Calculated properties

Within r2SCAN+rVV10 and r2SCAN, Ag2TeSeS2 in Cc is found to have an elastic stiffness constant C$_{11}$ of 51.5 GPa, an elastic stiffness constant C$_{12}$ of 31.1 GPa, an elastic stiffness constant C$_{13}$ of 14.9 GPa, an elastic stiffness constant C$_{22}$ of 69.2 GPa, an elastic stiffness constant C$_{23}$ of 22.7 GPa and an elastic stiffness constant C$_{33}$ of 33.1 GPa.

PtZrSi in Pnma was studied in DFT-r2SCAN, where its phonon contribution to the Helmholtz free energy (T = 50 K) equals 38 meV/atom, its phonon contribution to the Helmholtz free energy (T = 100 K) equals 35 meV/atom, its phonon contribution to the Helmholtz free energy (T = 200 K) equals 20 meV/atom, its phonon contribution to the Helmholtz free energy (T = 298 K) equals -6 meV/atom, its phonon contribution to the Helmholtz free energy (T = 600 K) equals -127 meV/atom and its phonon contribution to the Helmholtz free energy (T = 1000 K) equals -346 meV/atom.

Within DFT-r2SCAN, CrAlPtO$_6$ in P4$_2$nm (at 300 K) (remark: metallic, and in good metals electrons carry most of the heat; the lattice part leaves out scattering by electrons, so may be too high) is found to have an intragranular κ$_{lat}$ along the a axis (grain size 100 nm) of 13 W/(m K), an intragrain lattice thermal conductivity along b for a grain size of 100 nm of 13 W/(m K) and a lattice contribution to the thermal conductivity along c within one grain of size 100 nm of 15 W/(m K).

Within r2SCAN+SOC, hole-type charge carriers in Au$_2$BaGeSe$_2$S$_2$ in C2 (remark: The undoped crystal's own electrons and holes change the coefficient by 10 μV/K or more up to 10¹⁸ per cm³ at 900 K, and the second set's often at heavier doping and lower temperature too. Those values hang on the gap, and on giving electrons and holes the same relaxation time. r2SCAN usually makes a gap too narrow. HSE06 gives these bands a gap of 1.38 eV) is found to have a Seebeck coefficient (1e+18 cm⁻³ doping, 900 K) of 517 uV/K, a Seebeck coefficient (1e+19 cm⁻³ doping, 900 K) of 374 uV/K, a Seebeck coefficient (1e+20 cm⁻³ doping, 900 K) of 186 uV/K and a Seebeck coefficient (1e+21 cm⁻³ doping, 900 K) of 53 uV/K.

Within DFT-r2SCAN, RbAuS$_2$O$_8$ in P$\bar{1}$ is found to have an ε$_s$ of 6.1.

zircon-type ScPO4 in I41/amd was studied in DFT-r2SCAN, where its √⟨u²⟩ per Cartesian component for Sc at 298 K equals 0.062 Å, its √⟨u²⟩ per Cartesian component for P at 298 K equals 0.056 Å and its √⟨u²⟩ per Cartesian component for O at 298 K equals 0.077 Å.

Within DFT-r2SCAN, V$_2$YLaO$_8$ in I$\bar{4}$m2 is found to have a square root of the 1D mean-square displacement of La at 0 K of 3.2 pm and a square root of the 1D mean-square displacement of La at 300 K of 7.1 pm.

Within PBEsol+SOC, Pt in Fm-3m is found to have a bulk resistivity at room temperature of 9.6 μΩ cm. In the lab, it shows a resistivity of 9.83 μΩ cm (annealed).

Within r2SCAN+SOC, electrons in Ag2SnSeS2 in Cmc21 (remark: The undoped crystal's own electrons and holes change the coefficient by 10 μV/K or more up to 10¹⁸ per cm³ at 600 K and up to 10¹⁹ at 900 K, and the second set's often at heavier doping and lower temperature too. Those values hang on the gap, and on giving electrons and holes the same relaxation time. r2SCAN usually makes a gap too narrow. HSE06 gives these bands a gap of 1.04 eV) is found to have a Seebeck coefficient (1e+18 cm⁻³ doping, 600 K) of -285 uV/K, a Seebeck coefficient (1e+19 cm⁻³ doping, 600 K) of -139 uV/K and a Seebeck coefficient (1e+20 cm⁻³ doping, 600 K) of -50 uV/K.

PtFe$_2$Sr$_3$O$_9$ in P$\bar{3}$m1 was studied in r2SCAN+U (remark: has imaginary modes; may be too low, without LO-TO splitting), where its high-frequency edge of the phonon DOS equals 687 cm⁻¹.

The copper 2p core state in Cu$_2$TiP in I4$_1$/amd (reference: copper, in space group 225) was studied in DFT-r2SCAN, where its Fermi-referenced E$_B$ equals 933.20 eV, its XPS binding energy shift equals 0.50 eV, its initial-state contribution to the core-level shift equals 0.51 eV and its final-state part of the XPS binding energy shift equals -0.01 eV.

Within DFT-r2SCAN, BiSrO$_3$ in R3 (at 300 K) is found to have a lattice thermal conductivity along the a axis of 2.6 W/(m K), a lattice contribution to the b-axis thermal conductivity of 2.6 W/(m K) and a c-axis lattice thermal conductivity of 2.1 W/(m K).